Simulation summary

| compound | space group | case | theory | remark | result |
|---|---|---|---|---|---|
| cubic Mo | No. 229 | (100) cleavage with Pb replacing Mo atoms at the fracture plane, 1 Pb per 4 primitive in-plane unit cells (planar density 2.52 × 10¹⁴ cm⁻²), electrically neutral cell, fracture plane between layers initially 1.58 Å apart | r2SCAN | r2SCAN probably overstates the clean faces' magnetism | traction (at a rigid opening of 0.25 Å) 25.4 GPa; traction (at a rigid opening of 0.45 Å) 33.0 GPa; traction (at a rigid opening of 0.65 Å) 34.8 GPa; traction (at a rigid opening of 0.9 Å) 32.4 GPa; traction (at a rigid opening of 1.4 Å) 22.8 GPa |
| cubic CoSi | No. 198 | (110) cleavage, B20-type structure, d = 0.39 Å across the cleaved interlayer, both faces ending in Si | r2SCAN | r2SCAN probably overstates the clean faces' magnetism | traction (at a rigid opening of 0.15 Å) 22.2 GPa; traction (at a rigid opening of 0.3 Å) 34.1 GPa; traction (at a rigid opening of 0.45 Å) 38.5 GPa; traction (at a rigid opening of 0.52 Å) 39.0 GPa; traction (at a rigid opening of 0.6 Å) 38.4 GPa; traction (at a rigid opening of 0.8 Å) 33.9 GPa |
| hexagonal TaN | No. 187 | (10$\bar{1}$0) cleavage with O replacing N atoms at the fracture plane, WC prototype, O coverage 2.95 nm⁻², i.e. 1 O per 4 primitive in-plane cells, charge-neutral supercell, cut through an interplanar gap of 1.70 Å, one face N-terminated and the other Ta-terminated | r2SCAN | r2SCAN probably overstates the clean faces' magnetism | traction (at a rigid opening of 2.2 Å) 0.79 GPa |
| hexagonal Hf | No. 194 | (10$\bar{1}$0) cleavage, split where the atomic layer spacing is 1.84 Å | r2SCAN | r2SCAN probably overstates the clean faces' magnetism | traction (at a rigid opening of 1.05 Å) 19.7 GPa; traction (at a rigid opening of 1.4 Å) 16.2 GPa; traction (at a rigid opening of 1.9 Å) 11.4 GPa; traction (at a rigid opening of 2.6 Å) 6.05 GPa; traction (at a rigid opening of 3.6 Å) 1.58 GPa |
| AlP | F-43m | cleavage on the (110) plane, cut between atomic planes 1.94 Å apart, with Al and P outermost on both sides | r2SCAN | - | traction (at a rigid opening of 1.05 Å) 17.3 GPa; traction (at a rigid opening of 1.4 Å) 12.6 GPa; traction (at a rigid opening of 1.9 Å) 6.60 GPa; traction (at a rigid opening of 2.6 Å) 2.28 GPa; traction (at a rigid opening of 3.6 Å) 0.51 GPa |
| cubic TiPt$_3$ | No. 221 | (111) cleavage, L1₂ structure, cleaved between planes 2.26 Å apart, both faces terminated by mixed Pt–Ti layers | r2SCAN | - | traction (at a rigid opening of 1.05 Å) 21.3 GPa; traction (at a rigid opening of 1.4 Å) 12.9 GPa; traction (at a rigid opening of 1.9 Å) 5.57 GPa; traction (at a rigid opening of 2.6 Å) 1.92 GPa; traction (at a rigid opening of 3.6 Å) 0.41 GPa |
| AlN | F-43m | cleavage on the (100) plane, cut between atomic planes 1.09 Å apart, with N outermost on one side and Al on the other | r2SCAN | - | traction (at a rigid opening of 0.15 Å) 35.0 GPa; traction (at a rigid opening of 0.3 Å) 62.2 GPa; traction (at a rigid opening of 0.45 Å) 80.7 GPa; traction (at a rigid opening of 0.6 Å) 90.8 GPa; traction (at a rigid opening of 0.66 Å) 91.8 GPa; traction (at a rigid opening of 0.8 Å) 87.7 GPa |
| cubic AuCu$_3$ | No. 221 | (100) cleavage, L1₂ structure, asymmetric cut across a 1.87 Å interlayer gap, only Cu outermost on one side, Cu and Au on the other | r2SCAN | - | traction (at a rigid opening of 0.15 Å) 11.8 GPa; traction (at a rigid opening of 0.3 Å) 17.8 GPa; traction (at a rigid opening of 0.45 Å) 20.5 GPa; traction (at a rigid opening of 0.56 Å) 21.1 GPa; traction (at a rigid opening of 0.6 Å) 21.0 GPa; traction (at a rigid opening of 0.8 Å) 19.5 GPa |
| cubic InAs | No. 216 | (100) cleavage, complementary In- and As-terminated surfaces, initial interplanar distance 1.53 Å at the cleavage plane | r2SCAN | - | traction (at a rigid opening of 1.4 Å) 13.0 GPa; traction (at a rigid opening of 1.9 Å) 6.60 GPa; traction (at a rigid opening of 2.6 Å) 2.44 GPa; traction (at a rigid opening of 3.6 Å) 0.60 GPa |
| hexagonal Ru | No. 194 | (0001) cleavage with Pt replacing Ru atoms at the fracture plane, 1 Pt per 4 primitive in-plane unit cells (planar density 3.95 × 10¹⁴ cm⁻²), electrically neutral cell, fracture plane between layers initially 2.13 Å apart | r2SCAN | - | traction (at a rigid opening of 2.2 Å) 6.45 GPa |
| cubic PbSe | No. 225 | (110) cleavage, both surfaces Pb–Se terminated, initial interplanar distance 2.18 Å at the cleavage plane | r2SCAN | - | traction (at a rigid opening of 0.15 Å) 3.22 GPa; traction (at a rigid opening of 0.3 Å) 5.21 GPa; traction (at a rigid opening of 0.45 Å) 6.26 GPa; traction (at a rigid opening of 0.6 Å) 6.65 GPa; traction (at a rigid opening of 0.65 Å) 6.67 GPa; traction (at a rigid opening of 0.8 Å) 6.49 GPa |
| TiN | Fm-3m | cleavage through a sheet of Hf on Ti sites in the (100) plane, 2.79 Hf per nm² or 1 per 4 primitive cells of the plane, neutral cell, cut between atomic planes 2.12 Å apart, with Ti and N outermost on both sides | r2SCAN | - | traction (at a rigid opening of 2.2 Å) 2.36 GPa |
| orthorhombic SnCu$_3$ | No. 59 | (001) cleavage, D0a, b < c < a setting, cleaved between planes 1.51 Å apart, Sn-terminated on both faces | r2SCAN | - | traction (at a rigid opening of 0.15 Å) 6.59 GPa; traction (at a rigid opening of 0.3 Å) 10.5 GPa; traction (at a rigid opening of 0.45 Å) 11.7 GPa; traction (at a rigid opening of 0.51 Å) 11.8 GPa; traction (at a rigid opening of 0.6 Å) 11.7 GPa; traction (at a rigid opening of 0.8 Å) 11.1 GPa |
| cubic Cu | No. 225 | (111) cleavage with Bi replacing Cu atoms at the fracture plane, 18.09 Bi atoms/nm² (1 per primitive in-plane cell), charge-neutral supercell, cleaved between atomic layers 2.06 Å apart | r2SCAN | the guests by themselves already part the crystal | traction (at a rigid opening of 2.2 Å) 1.71 GPa |
| tetragonal PdFe | No. 123 | (001) cleavage, Strukturbericht L1_0, initial layer spacing d = 1.86 Å across the cut, half-crystals ending in Fe and Pd respectively | PBEsol | - | traction (at a rigid opening of 0.15 Å) 15.4 GPa; traction (at a rigid opening of 0.3 Å) 24.6 GPa; traction (at a rigid opening of 0.45 Å) 29.2 GPa; traction (at a rigid opening of 0.6 Å) 30.6 GPa; traction (at a rigid opening of 0.8 Å) 29.2 GPa; traction (at a rigid opening of 1.05 Å) 24.8 GPa |
| TiSi | Pnma | cleavage on the (010) plane, FeB-type structure, axes b < c < a, cut between atomic planes 1.82 Å apart, with Ti and Si outermost on both sides | r2SCAN | - | traction (at a rigid opening of 0.15 Å) 17.1 GPa; traction (at a rigid opening of 0.3 Å) 27.5 GPa; traction (at a rigid opening of 0.45 Å) 32.6 GPa; traction (at a rigid opening of 0.6 Å) 33.7 GPa; traction (at a rigid opening of 0.8 Å) 30.5 GPa; traction (at a rigid opening of 1.05 Å) 23.1 GPa |